Cl substituting for O (4-fold site) in GdCrO3 (Pnma) (1 in 24) was studied in PBEsol (remark: not the ground state), where its substitutional energy equals 4.6 eV.
Within r2SCAN, K substituting for Rb in RbBS3 (P21/c) (1 in 8) (remark: doubtful: the cell isn't fully relaxed) is found to have a substitutional energy of 0.1 eV.
The Cl(S) defect (6-fold site) in La₃NOS₂ (C2/m) (1 out of 8) was studied in r2SCAN, where its substitutional energy equals 0.6 eV.
The Ta(Sc) defect (next to 2 Hf, 9 Sc and 1 Zr) in Sc₈Hf₂Zr (P-1) (1 out of 24) was studied in optB88-vdW (remark: doubtful: it includes the strain energy of another functional's geometry), where its substitutional energy equals 0.4 eV.
Within PET-OMat-S (machine-learned potential), Al substituting for Fe in FeCo2Ga (Fm-3m) (1 in 8) is found to have a substitutional energy of -0.8 eV.
In substituting for Au (site 4 of 5) in Sr4Au5Ge3 (Cm) (1 in 15) was studied in r2SCAN, where its substitutional energy equals 0.5 eV.
Within r²SCAN+SOC, Sc substituting for Ti in Zr2TiGa2 (C2/m) (1 in 7) (remark: doubtful: it includes the strain energy of another functional's geometry) is found to have a substitutional energy of 0.0 eV.
Within HSE06, the Fe(Co) defect in Sc₂Ru₃Co (R-3m) (1 out of 4) (remark: doubtful: it includes the strain energy of another functional's geometry) is found to have a substitutional energy of 0.0 eV.
The As(N) defect in pyrite-type palladium dinitride (1 out of 32) was studied in AM05 (remark: doubtful: it includes the strain energy of another functional's geometry), where its substitutional energy equals 1.6 eV.
Within PBEsol, the Cd(In) defect (site 3 of 3) in In₃N₂P (Cmc2₁) (1 out of 12) is found to have a substitutional energy of 1.0 eV.
Within HSE06, the Ga(B) defect (site 1 of 3) in Nb₂B₃ (C2/c) (1 out of 30) is found to have a substitutional energy of 3.6 eV.
Within PBEsol, Zn substituting for Sn in TiRuIrSn (I-4m2) (1 in 8) is found to have a substitutional energy of 0.0 eV.
The B(S) defect in Sc₄SbS₂ (P2₁/m) (1 out of 8) was studied in HSE06 (remark: doubtful: it includes the strain energy of another functional's geometry), where its substitutional energy equals 2.8 eV.
Within PBEsol, the Li(Ti) defect in TiAu₄ (C2/m) (1 out of 6) is found to have a substitutional energy of -0.2 eV.
Within HSE06, the Hf(Zr) defect (13-fold site) in Zr₆CoSn₂ (P-62m) (1 out of 18) (remark: doubtful: it includes the strain energy of another functional's geometry) is found to have a substitutional energy of 0.2 eV.
Within PBEsol, the Ba(Sr) defect in Sr₂Zn₇Al (C222) (1 out of 6) is found to have a substitutional energy of 0.2 eV.
Si substituting for Al (next to 6 Al, 2 Cu and 6 Ni) in CoNi3Cu2Al6 (Amm2) (1 in 12) was studied in r2SCAN, where its substitutional energy equals 0.6 eV.
Within r2SCAN, the Si(As) defect (site 2 of 4) in InGa₂Al₃As₆ (R3) (1 out of 24) is found to have a substitutional energy of 2.2 eV.
Within r²SCAN+D3(BJ)-ATM, the P(O) defect in BaBi₂O₆ (P-31m) (1 out of 18) is found to have a substitutional energy of 2.1 eV.
Within rev-vdW-DF2, the Ni(Ti) defect in A15 Ti₃Au (1 out of 24) (remark: doubtful: it includes the strain energy of another functional's geometry) is found to have a substitutional energy of 0.3 eV.
Within r²SCAN+rVV10, the Al(Zn) defect (4-fold site) in CrZnSF₅ (P1) (1 out of 4) is found to have a substitutional energy of -3.8 eV.
The Pb(Ge) defect (site 1 of 2) in La₈Ge₅Te (I-4) (1 out of 10) was studied in r2SCAN, where its substitutional energy equals 0.5 eV.
The Hg(Zn) defect in ZnBr₂ (zinc dibromide) (I-42d) (1 out of 10) was studied in PBEsol, where its substitutional energy equals 1.2 eV.
Within r2SCAN, N substituting for C (next to 4 Si) in GeSi5C2 (P3m1) (1 in 8) is found to have a substitutional energy of 0.1 eV.
Ti substituting for Al in Co2FeAl (Fm-3m) (1 in 8) was studied in PBEsol, where its substitutional energy equals 0.5 eV.
Al substituting for Fe in L12 FePd3 (Pm-3m) (1 in 8) was studied in MS-PBEl (remark: doubtful: it includes the strain energy of another functional's geometry), where its substitutional energy equals -2.0 eV.
Within r2SCAN, the In(Y) defect in BaYSe₂F (P4/mmm) (1 out of 8) is found to have a substitutional energy of 4.7 eV.
Pt substituting for Zr (4-fold site) in Zr3GeO8 (I-42m) (1 in 12) was studied in PBEsol, where its substitutional energy equals 10.2 eV.
Within PBEsol, As substituting for Te in Mg2SiTe4 (I-42m) (1 in 20) is found to have a substitutional energy of 1.3 eV.
The S(Se) defect (10-fold site) in Sr₂Bi₂O₂Se₃ (C2/m) (1 out of 9) was studied in PBEsol, where its substitutional energy equals -0.2 eV.
P substituting for As (next to 2 Al and 2 B) in Al3B2As5 (Cm) (1 in 25) was studied in HSE06 (remark: doubtful: it includes the strain energy of another functional's geometry), where its substitutional energy equals -0.2 eV.
Within PBEsol, the Zn(Cu) defect in Sr₃Cu₂Ga₇ (C2/m) (1 out of 6) is found to have a substitutional energy of 0.0 eV.